PBEsol run on Sr4AgAuO4F2 (space group C2/m) finished: formation energy from the elements = -2.37 eV per atom
rev-vdW-DF2 run on Nb2S (space group P4/nmm) finished: calculated band gap E_g = 0.00 eV
PET-OMat-S (machine-learned potential) run on MnCoFe6Pd2Ni2 (space group Pm), superlattice period 2 + 2 finished: atomic volume = 12.1 A^3/atom
SCAN+rVV10 run on NiPtAl4 (space group Pmmn), superlattice period 2 + 2 finished: D(E) averaged from about 0.4 eV below to about 0.4 eV above E_F = 0.391 states/eV per atom
HISS+SOC run on Ti6SnGeN2 (space group C2/m), superlattice period 2 + 2 finished: calculated band gap E_g = 0.00 eV
LAK run on Ag3Au3Sn2 (space group Pmm2), superlattice period 1 + 1 finished: D(E) averaged from about 0.4 eV below to about 0.4 eV above E_F = 0.279 states/eV per atom
vdW-DF run on Na2SrCaSb2 (space group P-4m2), superlattice period 1 + 1 finished: calculated band gap E_g = 1.85 eV
PBEsol run on PtMn2Ni2 (space group P4/m), superlattice period 1 + 1 finished: atomic volume = 12.4 A^3/atom
SevenNet-0 (machine-learned potential) run on BaLaLuO2 (space group P4/mmm), 1 + 1 superlattice finished: atomic volume = 27.3 A^3/atom
PBEsol run on UNiP2 (space group P4/nmm) finished: lattice parameter along the a axis = 3.695 Å, lattice parameter c = 8.959 Å, ρ_calc = 9.736 g/cm^3, ⟨d_NN⟩ = 2.502 Å, mean nearest-neighbour (NN) distance of nickel for a coordination number of 4 = 2.301 Å
LDA run on SnPbO2 (space group Pbcm), 2 + 2 superlattice finished: atomic volume = 17.7 A^3/atom
HSE06 run on A15 Cr3Pt (remark: doubtful: it includes the strain energy of another functional's geometry) finished: formation energy from the elements = 0.94 eV per atom